First-principles data

| Compound | Symmetry | System | Theory | Remark | Near-Fermi-level density of states (DOS, window half-width ≈ 0.4 eV) [states/eV per atom] |
|---|---|---|---|---|---|
| La2H5 | I41/amd | neutral O interstitial, 28-atom cell | HISS | doubtful: the average over energy may be far from the value at the Fermi level itself, and can even change the other way | 0.088 |
| InSrB2O6 | No. 148 | Si-for-B substitution (Si_B), 1 out of 8 | DFT-PBEsol | - | 0.444 |